DFT results

Task: estimate the r2SCAN meta-GGA result for the molybdenum palladium nickel germanide MoPd2NiGe2 (#115) (-2.4% biaxial strain parallel to (100), zero out-of-plane strain).
Answer: mean in-plane stress (negative in compression) -10.24 GPa

Task: estimate the DFT (PBE) result for the cadmium tin fluoride CdSnF6 (#148) (biaxial ε∥ = +1.5%, (0001) plane) (remark: without LO-TO splitting).
Answer: highest phonon wavenumber at q = 0 (without LO–TO splitting) 572 cm⁻¹

Q: What does r2SCAN meta-GGA give for the lanthanum indium nitride LaInN2 (#123) (under an applied pressure of 6 GPa)?
A: The calculated VBM–CBM gap is 0.00 eV.

Q: What does WC give for CaMg2Bi2 intermetallic (#164) (biaxial ε∥ = +1%, (0001) plane)?
A: The effective mass of electrons is 0.04 mₑ.

Task: estimate the GFN1-xTB (tight binding) result for B5N2P3 (Imm2) (+1% biaxial strain in the (010) plane).
Answer: V/N 9.5 A^3/atom

Task: estimate the MACE-MPA-0+D3(BJ) (machine-learned potential) result for S2 Se1 Zn3 (#21).
Answer: V/N 18.7 A^3/atom

Q: What does DFT (PBE) give for Ti5Cr2Pd21 intermetallic (#164)?
A: The largest on-site spin moment is 3.120 μ_B.

Q: What does DFT (PBEsol) give for Re3B (Cmcm) (remark: doubtful: it includes the strain energy of another functional's geometry)?
A: The E_f is -0.22 eV atom⁻¹.

Q: What does PET-OMat-S+D3(BJ) (machine-learned potential) give for rhombohedral Bi2Se3?
A: The single-crystal elastic constant C44 is 21.20 GPa and the Poisson's ratio νH in the Hill approximation is 0.283.

Q: What does DFT (PBEsol) give for the cesium bromide CsBr (#194)?
A: The energy difference ΔE vs. the rock salt (B1) structure is 46.10 meV/atom.

Q: What does r2SCAN meta-GGA give for the tantalum nickel hydride TaNiH (#38) (remark: doubtful: it includes the strain energy of another functional's geometry)?
A: The E_f is -0.01 eV atom⁻¹.

Task: estimate the DFT (PBEsol) result for GeSi2O6 (C222) (+1% uniaxial strain along [100]).
Answer: strain energy Es 0.519 meV/atom and uniaxial stress (tension positive) 1.189 GPa